{"compound": "WMn2AlB4", "space_group": "Pmmm", "method": "PBEsol+DMFT", "largest local d moment surviving at long times in the paramagnet [Bohr magnetons]": 1.013, "instantaneous d-shell moment (maximum over sites) [Bohr magnetons]": 2.099, "quasiparticle mass enhancement": 2.526}